Benchmark for Y3Co11B4 (P6/mmm)

### Net moment
| source | value | notes |
|---|---|---|
| expt. | 0.261 μB | saturation moment per atom |
| expt. | 0.24 μB | saturation moment per atom, Ce3Co11B4 type, 4.2 K, mean moment per Co atom |
| r²SCAN | 0.577 μB/atom | calculated |